Computed values

When loss of SiH₃ from gas-phase Te(SiH₃)Cl⁺ to form TeCl⁺ is calculated with ωB97M-V//ωB97X-D3(BJ) (remark: not checked against measurements), the dissociation energy (T = 0 K) is 2.97 eV. When the gas-phase dissociation Htfac⁻ → CF3C(OH)CHCO + CH3⁻ (parent molecule: trifluoroacetylacetone (enol)) is calculated with ωB97M-V//ωB97X-D3(BJ) (remark: not checked against measurements), the dissociation energy (T = 0 K) is 4.60 eV. When the gas-phase dissociation AsMe2(NHMe)⁺ → AsMe(NHMe)⁺ + CH3 is calculated with ωB97M-V//ωB97X-D3(BJ) (remark: not checked against measurements), the dissociation energy (T = 0 K) is 1.57 eV. We ran ωB97M-V//ωB97X-D3(BJ) on the gas-phase dissociation SiF4(py)⁺ (in loosely held pieces) → SiF4⁺ + pyridine (py: pyridine) (remark: not checked against measurements) and found that its dissociation energy (T = 0 K) is 6.12 eV. We ran ωB97M-V//ωB97X-D3(BJ) on the gas-phase dissociation RhCp(CNMe)⁺ → RhCp + CNMe⁺ (CNMe: methyl isocyanide) (remark: not checked against measurements) and found that its dissociation energy (T = 0 K) is 7.32 eV. When the gas-phase dissociation SnMe3(GeH3)⁻ → SnMe2(GeH3) + CH3⁻ is calculated with ωB97M-V//ωB97X-D3(BJ) (remark: not checked against measurements; the ion is at best metastable), the dissociation energy (T = 0 K) is 2.73 eV. We ran ωB97M-V//ωB97X-D3(BJ) on the gas-phase dissociation RuCp(SiH3)(CO)2⁻ → RuCp(SiH3)(CO)⁻ (rearranged) + CO (remark: not checked against measurements) and found that its dissociation energy (T = 0 K) is 0.74 eV. When the dissociation of gaseous ZrF₂Cl₂⁺ into ZrF₂Cl and Cl⁺ is calculated with ωB97M-V//ωB97X-D3(BJ) (remark: not checked against measurements), the dissociation energy (T = 0 K) is 6.59 eV. We ran ωB97M-V//ωB97X-D3(BJ) on the gas-phase dissociation CoH(CO)⁻ → Co(CO) + H⁻ (remark: not checked against measurements; the double hybrid and the other functionals disagree; spin-contaminated) and found that its dissociation energy (T = 0 K) is 3.30 eV. When the unimolecular decomposition of the isolated PCl₂(SH) cation to PCl₂ + SH⁺ is calculated with ωB97M-V//ωB97X-D3(BJ) (remark: not checked against measurements), the dissociation energy (T = 0 K) is 3.78 eV. We ran ωB97M-V//ωB97X-D3(BJ) on loss of OH from gas-phase Si(OH)₂⁺ to form Si(OH)⁺ (remark: not checked against measurements) and found that its dissociation energy (T = 0 K) is 2.72 eV. When the gas-phase dissociation Y(SMe)3⁺ → Y(SMe)2 + SMe⁺ is calculated with ωB97M-V//ωB97X-D3(BJ) (remark: not checked against measurements), the dissociation energy (T = 0 K) is 5.06 eV.